First-principles data

HSE06 predicts that AgAl5S8 (F-43m) has a calculated minimum direct band gap of 2.40 eV.

HSEsol gives orthorhombic AgInS2 a calculated minimum direct band gap of 1.54 eV, a ρ of 4.99 g/cm³ and an energy relative to the most stable decomposition products of -50 meV/atom. Experiment gives AgInS2 (Pna21) a band gap of 1.96 eV (orthorhombic, single crystal). Experiment gives AgInS2 (chalcopyrite, I-42d) a density of 5 g/cm³ (low-temperature form).

HSE06 predicts that Na2SnF6 (P42/mnm) has a calculated minimum direct band gap of 7.67 eV.

HSE06 gives RaBaPbO4 (P4/mmm) a calculated minimum direct band gap of 2.77 eV.

HSE06 gives CaSiF6 (R-3) a calculated minimum direct band gap of 9.73 eV, a ρ of 2.50 g/cm³ and an energy relative to the most stable decomposition products of -68 meV/atom. Experimentally, CaSiF6 (tetragonal) has a density of 2.662 g/cm³.

r²SCAN gives MnFeScO4 (P-4m2) a calculated minimum direct band gap of 0.43 eV.

HSE06 predicts that TcO(SeO3) (P21/m) has a calculated minimum direct band gap of 2.58 eV.

HSE06 gives ErCl3 (C2/m) (remark: 4f levels left out) a calculated minimum direct band gap of 6.08 eV.

HSE06 gives SrReN3 (R3m) a calculated minimum direct band gap of 2.72 eV.

HSE06 gives changchengite (BiIrS) a calculated minimum direct band gap of 1.77 eV.

HSE06 gives ReIrSi2 (P21) a calculated minimum direct band gap of 0.46 eV.

HSE06 gives Cs2NaAlF6 (Fm-3m) a calculated minimum direct band gap of 9.49 eV.

r2SCAN0 gives CsLiSiF6 (P3m1) a calculated minimum direct band gap of 10.89 eV, a ρ of 2.85 g/cm³ and an energy relative to the most stable decomposition products of 69 meV/atom.

HSE06 predicts that zinc-blende ZnTe has a calculated minimum direct band gap of 2.24 eV. When it is measured, the band gap is 2.28 eV (zincblende, 300 K).

r²SCAN predicts that RbOH·3H2O (Cm) has a calculated minimum direct band gap of 5.13 eV.

HSE06 predicts that Ra2BiTaO6 (R-3m) has a calculated minimum direct band gap of 2.89 eV, a ρ of 9.46 g/cm³ and an energy relative to the most stable decomposition products of 31 meV/atom.